DFT results

crystal	symmetry	system	functional	remark	result
amorphous InGaZnO4 with 6.9 OH/nm²	-	band of the bend of OH bonded to two Zn (the higher in wavenumber of 2 such; one mode per cell) at the reacting site after the step O-H* + MoO2Cl2 → O-MoO2Cl* + HCl, supercell cross-section 1.2 nm²	PBEsol	such values missed their lab check in r2SCAN+rVV10; one small patch, and a learned potential made the glass; the product may have lower forms	harmonic frequency ω 802 cm⁻¹
Co_2/SiO2(101) (α-cristobalite, 4.9 Si-H nm⁻²)	-	lowest-energy isomer identified, without surface reaction	rev-vdW-DF2	the same calculation in r2SCAN+rVV10 missed its lab check; rests on an intact structure that is metastable against reacting with the surface; a cluster reacted with the surface in this method; the flat form may be barely stable, or a saddle	cluster binding energy per atom vs. separated adatoms on the surface (positive = bound) 1.55 eV; detachment energy of one atom to an isolated adatom 3.10 eV; energy per atom relative to the bulk metal 3.42 eV; average binding energy per atom of the supported cluster, free-atom reference (positive = bound) 1.75 eV
Si2Zr	Cmcm, No. 63	vanadium diffusion by exchange with a vacancy, on Zr's site, paired with a Zr vacancy, axes c < a < b	PBEsol on r2SCAN geometries	not checked against measurements	vacancy–solute binding energy, positive for attraction 0.34 eV
Zn grain-boundary diffusion in fcc Rh along the Σ5 (310)[001] symmetric tilt boundary	-	-	r²SCAN	this method missed its lab check; may depend on the cell's width	sum of migration energy along [1-30] and any defect formation energy 1.45 eV; activation energy difference relative to bulk diffusion, along the easiest direction -2.03 eV; minimum Qgb plus segregation energy, relative to lattice diffusion -2.17 eV
oxidative addition reaction MoBr4 + H2O → MoH(OH)Br4 in the gas phase	-	-	ωB97X-D3(BJ)	-	ΔS‡(298 K, 1 bar) relative to separated reactants on the singlet surface -148.7 J/(mol K); ΔZPE‡ (singlet, relative to separated reactants) 0.1 kJ/mol
wurtzite ZnO with Sc replacing Zn at the 180° domain wall on (21-30)	-	IDB* with kinks 2.5 u.c. apart, migration step = shift of the existing kinks, q = +1, A_wall = 89 Å² per defect	r2SCAN+rVV10	not checked against measurements; uncorrected for its images' field, which can attract the wall	ΔE‡ of the domain-wall step through the defect, easier direction 0.201 eV; barrier to the wall stepping through the defect in the less favorable direction 0.202 eV; maximum cumulative energy rise as the domain wall passes the defect, easier direction 0.553 eV; overall activation energy for the domain wall to cross the defect, harder direction 0.553 eV
Ru2Si	Pnma, No. 62	C-vacancy pair (C_i–V_Ru), vacancy on the 4c Ru site whose nearest neighbor is Si at 2.44 Å, in another hole beside the vacant site	r²SCAN	-	relaxation volume in a 192-site supercell 1.6 Å3; distance from the point-defect atom to the closest ruthenium atom 1.99 Å; C defect to vacant-site-center distance 3.76 Å; Bader charge of the C defect atom -1.14 e
wurtzite GaN	P63mc, No. 186	Ga-site Mn (Mn_Ga), charge +1, spin 3/2, about Cs symmetry, nucleus: N with 1 Mn at 1.88 Å and 3 Ga at 2.00 to 2.01 Å, 1.88 Å from the atom with the most spin	HSE06	-	isotropic hyperfine parameter A_iso of ¹⁴N -4.00 MHz; nitrogen-14 anisotropic hyperfine parameter (A∥ − a)/2 -2.44 MHz; ¹⁴N NQCC 1.43 MHz; electric field gradient asymmetry parameter 0.33; Voronoi spin population of the atom -0.101 electrons; integrated s spin density inside the atomic PAW sphere -0.006 electrons
Ru	Fm-3m, No. 225	strained along the (110) plane normal, no lateral cell relaxation	r²SCAN	run without spin, though a magnetic state lies lower at the highest stress	relative change in volume ΔV/V0 under 1.2% tensile strain 1.2 %; relative change in volume ΔV/V0 under 3% tensile strain 3.0 %
amorphous In-Zn oxide (In:Zn = 2:1)	-	O atom (neighbours In at 2.13 Å (which has 6 O), In at 2.13 Å (4 O), In at 2.17 Å (5 O), In at 2.39 Å (6 O); 2.36 Å from the defect) at an O vacancy (charge 0; the missing O was bonded to 3 In; nearest metals In at 1.6 Å, In at 2.0 Å, In at 2.1 Å, Zn at 3.6 Å and Zn at 3.6 Å), 1 eV broadening, energy scale calibrated to ZnO's measured peak	r2SCAN with half a core hole	such values missed their lab check; a learned potential made the glass	O K-edge onset energy (σ = 0.25 Mb) 530.36 eV; intensity-weighted mean energy of the O K-edge absorption (528–548 eV) 538.06 eV; O K-edge NEXAFS peak position (1st of 2) 534.1 eV; energy of the 2nd of 2 peaks in the O K-edge XANES 538.7 eV
CSi	F-43m, No. 216	tensile axis [100], superimposed isotropic tension held at 2 GPa, remaining stresses relaxed, with the hydrostatically expanded crystal as the stress and strain reference	PBEsol	-	true stress at 15% tensile strain 52.1 GPa; true stress at 17.5% tensile strain 60.1 GPa; true stress at 20% tensile strain 67.5 GPa; true stress at 22.5% tensile strain 74.1 GPa; true stress at 25% tensile strain 79.8 GPa; true stress at 27.5% tensile strain 84.5 GPa
InN model cluster InF2(H2O)-NHIn(OH)2(H2O) at the first transition state of its indium–nitrogen bond cleavage by H3PO4 in aqueous medium	-	3 further explicit waters, etchant at 1 mol/L, a path on which the metal first binds the new group; at this point: In-O forms	B3LYP-D4/C-PCM	-	d(In–N) for the bond to the leaving group 2.152 Å; modulus of the imaginary frequency ωi 77 cm⁻¹; indium–oxygen separation along the forming bond 2.910 Å; forming bond–leaving group bond angle 80 °
Ga2O3	R-3c, No. 167	corundum lattice, stretched along [10-10] with full lateral and shear relaxation	PBEsol	-	true stress at 12.5% tensile strain 15.9 GPa
Al(C2H5)3F adsorbed on Al/Ru-terminated RuAl(110)	-	-	rev-vdW-DF2	this method missed its lab check; a bond is so stretched that an adsorbate may be little more than its pieces; some starts fell apart, so it may be short-lived	formation energy w.r.t. Al(s) + CH4(g) + HF(g) + H2(g) 0.89 eV
γ-InSe:Si (R3m) with 6.25% of In replaced by Si (1.1 × 10^21 cm^-3)	-	bulk layered crystal, periodic neutral dopants, site beside 3 Se and 1 In (upper half of its layer, along z), undoped r2SCAN+rVV10 lattice, site symmetry 3m, no SOC	r2SCAN on r2SCAN+rVV10 geometries	the same calculation in HSE06 missed its lab check; another form is close in energy, and other methods may prefer it; the sampled k-points may miss some valleys	upward shift of the absorption onset energy (pristine host, same electron density, uniform neutralising background) 0.974 eV; optical effective mass for the same electron doping modelled by a uniform neutralising background instead of dopants 0.402 mₑ; unscreened ωp of the jellium-compensated pristine host at equal electron concentration 1.91 eV
InSb (F-43m) with Ge on 6.25% of the Sb sites (9.0×10²⁰ cm⁻³)	-	periodic array of neutral dopants, at the undoped r2SCAN+rVV10 lattice, no spin-orbit coupling	LAK on r2SCAN geometries	the same calculation in HSE06 missed its lab check	energy upshift ΔE of the fundamental absorption edge 0.524 eV; hole conductivity effective mass 0.402 mₑ; unscreened free-carrier plasma energy 1.76 eV
diamond cubic Si	-	S-S pair (S_Si–S_Si), charge +1, spin 1/2, about D3d symmetry, nucleus: Si with 4 Si at 2.35 to 2.37 Å, 2.36 Å from the atom with the most spin, mean of 12 alike	DD-PBE0 on HSE06 geometries	probably depends on the cell's size; sensitive to the k-mesh	Voronoi spin population of the atom 0.010 electrons
(10-14) MnCl2	-	reaction Mn(CF3COO)* + Cl* + CF3COOH(g) → Mn(CF3COO)2* + HCl(g) at a top Mn atom (originally bonded to 5 Cl), 1.58 nm^2 surface supercell	RPBE//r2SCAN+rVV10	not checked against measurements	energy of reaction for ligand uptake 0.57 eV
monoclinic HfO2	P21/c, No. 14	Sn-Sr pair (Sn_Hf–Sr_Hf), charge -2, atom: O with 1 Sn at 1.95 Å, 1 Hf at 2.03 Å and 1 Sr at 2.30 Å, 2.0 Å from the defect	HSE06 ΔSCF on r2SCAN geometries	such values missed their lab check	oxygen 1s core-electron binding energy minus its value at the same site in the defect-free lattice -0.85 eV; O 1s core-level shift with respect to the site-averaged pristine bulk value -1.11 eV
Tm-doped m-HfO2 (P21/c), 12.5 cat% Tm, with 3.12% compensating O vacancies	-	zero stress, one Hf28Tm4O62 special quasirandom structure (SQS)	PBEsol	not checked against measurements	energy relative to the polar orthorhombic Pca2_1 phase -35.6 meV per formula unit
Al0.25Ga0.75N grown pseudomorphically on GaN(0001)	-	N atom (bonded to 4 Ga at 1.91 to 1.97 Å; 2.4 Å from the defect's centre; 0.9 Å into the Al0.25Ga0.75N from the interface at the Ga face (0001) of GaN) at interstitial H (charge -1; 2.3 Å into the Al0.25Ga0.75N from the interface at the Ga face (0001) of GaN) in a stack	r2SCAN ΔSCF on HSE06 geometries	atoms' shifts narrowly missed their lab check; one small model of the interface; the alloy is an ordered stand-in; includes this model's interface dipole	N 1s BE shift (reference: mean line position inside defect-free GaN) -0.71 eV
amorphous Ga-Zn-O with Ga:Zn = 2:1	-	O atom (bonded to 2 Ga and 1 Zn; 3.83 Å from the defect) at interstitial H (charge +1; as a hydroxyl; nearest metals Ga at 2.4 Å, Zn at 2.5 Å, Ga at 2.5 Å, Ga at 2.6 Å and Zn at 3.3 Å)	r²SCAN	such values missed their lab check; a learned potential made the glass	¹⁷O quadrupolar coupling constant C_Q 5.22 MHz; quadrupolar asymmetry parameter ηQ 0.77
a-InGaZnO (In:Ga:Zn = 1:3:2)	-	O atom (bonded to 2 Ga and 2 Zn; 3.16 Å from the defect) at an O vacancy holding one H (charge +1; as H on metal; the missing O was bonded to 1 Ga and 3 Zn; nearest metals Zn at 1.9 Å, Zn at 1.9 Å, Ga at 2.4 Å, Zn at 3.0 Å and Ga at 3.4 Å)	r²SCAN	not checked against measurements; a learned potential made the glass; without the cell's charged background, about 0.2 eV higher per unit of positive charge; with the core hole its sign may differ	initial-state contribution to the O 1s binding energy shift from the average over O atoms in the defect-free film 0.66 eV; initial-state ΔBE(O 1s) vs. the same atom without the defect -0.32 eV
Pca2₁ HfO2 with Y on 3.12% and P on 3.12% of the cation sites	-	zero stress, one Hf30YPO64 special quasirandom structure (SQS)	r2SCAN+rVV10	not checked against measurements	cell parameter a 5.245 Å; unit-cell dimension along the b axis 5.026 Å; unit-cell edge c 5.065 Å